Computed values

[a mean-field microkinetic model on rev-vdW-DF2 (worse than guessing on published processes)] thermal atomic layer deposition of Ru on Ru(0001) using Ru₃(CO)₁₂, HI and H₂, pulsed in that order, doses: 10 Pa for 2 s then 100 Pa for 10 s then 100 Pa for 10 s, with 5 s purges (remark: this model missed its lab check; the model has no sink for the precursor's carbon, so any that stays limits growth; unlimited, CVD-like growth from an endless supply of gas, with solid C favoured): net growth per cycle (GPC) of Ru at 200 °C = 1200 atoms/nm², net growth per cycle (GPC) of Ru at 300 °C = 160000 atoms/nm², net growth per cycle (GPC) of Ru at 400 °C = 140000 atoms/nm²